We ran PET-OMAD-S (machine-learned potential) on In3GaN2SbP [Cm] and found that its formation enthalpy is 0.1 eV per atom.
When Cl4Cs2KRb [P2/m] is calculated with PET-MAD-S 1.6+D3(BJ) (machine-learned potential), the formation enthalpy is -2.3 eV per atom.
We ran r²SCAN on IrNi$_{4}$PtRu$_{2}$Si$_{4}$ [#107] and found that its formation enthalpy is -0.5 eV per atom.
We ran AM05 on Al$_{3}$AuCu$_{2}$Sc$_{2}$Zr [#38] and found that its formation enthalpy is -0.5 eV per atom.
We ran PET-OMAD-S (machine-learned potential) on BaPRb [#216] and found that its formation enthalpy is -0.6 eV per atom.
When Br$_{4}$FLi$_{5}$ [#166] is calculated with r²SCAN, the formation enthalpy is -2.0 eV per atom.
When GeInPd$_{5}$ [#123] is calculated with DFT-LDA (remark: doubtful: it includes the strain energy of another functional's geometry), the formation enthalpy is -0.5 eV per atom.
We ran r²SCAN on Rb3KBr3ClF4 [Amm2, orthorhombic] and found that its formation enthalpy is -2.0 eV per atom.
When Mn$_{3}$V$_{2}$ [#139] is calculated with PET-OMat-S (machine-learned potential), the formation enthalpy is -0.2 eV per atom.
When BiGaGe$_{2}$Se$_{5}$ [#8] is calculated with GGA-PBEsol, the formation enthalpy is -0.3 eV per atom.
We ran GGA-PBEsol on AlGa$_{5}$Sb$_{6}$ [#157] and found that its formation enthalpy is -0.1 eV per atom.
When InGa3Al2P6 [C222] is calculated with PBEsol+D3(BJ) (remark: doubtful: it includes the strain energy of another functional's geometry), the formation enthalpy is -0.4 eV per atom.
When Mg2TeF2 [I4/mmm] is calculated with HSE (remark: doubtful: it includes the strain energy of another functional's geometry), the formation enthalpy is -2.4 eV per atom.
We ran PET-OMAD-S (machine-learned potential) on AsIn$_{6}$P$_{4}$Sb [#156] and found that its formation enthalpy is -0.2 eV per atom.
We ran DFT-LDA on Ga$_{2}$LiRbS$_{4}$ [#82] (remark: doubtful: it includes the strain energy of another functional's geometry) and found that its formation enthalpy is -1.0 eV per atom.
When Gd$_{2}$LaPb$_{9}$ [#164] is calculated with r²SCAN, the formation enthalpy is -0.4 eV per atom.